First-principles data

a Ga dangling bond (backed by three N) with Si in place of the Ga near the interface of Al2O3 on Al0.25Ga0.75N(0001) (0.8 Å into the Al0.25Ga0.75N from interface 1, the Ga face, (0001), of Al0.25Ga0.75N against Al2O3) was studied in HSE06 (remark: one site in one model; this method missed its lab check), where its transition level above valence band of Al0.25Ga0.75N (+1/0) equals 2.68 eV.